Computed values

Crystal; Case; Functional; Remark; Energy barrier measured from the path's initial state [eV]
(100) germanium with a 2×1 dimer reconstruction and every dimer atom singly F-terminated; etch step (*Ge)2(*GeF)GeF + H(g) → (*Ge)2GeHF + *GeF• (H• breaking the Ge-Ge dimer bond), 1.28 nm² cell; r2SCAN+rVV10; "this method missed its lab check on barriers; for an etchant aimed at that atom, though a free one may go elsewhere; no saddle was found; semilocal DFT tends to lower or remove radicals' barriers"; 0.00